HSEsol predicts that KInTe2 (space group I-4m2) has an E_form of -0.77 eV atom⁻¹. PBE gives SrRu3Rh3As4 (space group P-6m2) an E_form of -0.44 eV atom⁻¹. PBE predicts that ScRuRhAl (space group F-43m) has a calculated electronic band gap of 0.00 eV. HSEsol gives Ba2SiTeS3 (space group Pnma) an E_form of -1.67 eV atom⁻¹. r²SCAN gives EuZrSe3 (space group Pnma) a crystallographic density Dx of 6.29 g/cc, a decomposition energy (negative if stable) of 8 meV atom⁻¹, an E_coh of 4.96 eV atom⁻¹ and a N(EF) of 0.43 per eV per atom. PBE gives Heusler Co2FeIn (space group Fm-3m) a crystallographic density Dx of 8.97 g/cc, a decomposition energy (negative if stable) of 118 meV atom⁻¹, an E_coh of 4.24 eV atom⁻¹ and a N(EF) of 0.36 per eV per atom. r2SCAN+rVV10 gives NaAgAl2Se4 (space group I-4) a crystallographic density Dx of 4.14 g/cc, a decomposition energy (negative if stable) of 16 meV atom⁻¹ and an E_coh of 3.77 eV atom⁻¹. r²SCAN predicts that LiCo2H2 (space group P-3m1) (remark: the magnetic order is undecided) has a max. atomic moment of 1.66 μB, a magnetic polarization J of 1.06 T, an absolute value of the spin polarization at EF of 76 % and an energy of the lowest non-ferromagnetic order relative to the ferromagnetic state of 0.7 meV per magnetic atom.